According to r2SCAN+rVV10, Ba4PbZr5O15 (Cmmm) has an electron effective mass of 0.55 m_e.
At the DFT (PBE) level, a 2D sheet of ordered In0.5AlGa0.5Se3 (+2.4% in-plane biaxial strain) (remark: doubtful) shows an electron effective mass of 0.20 m_e.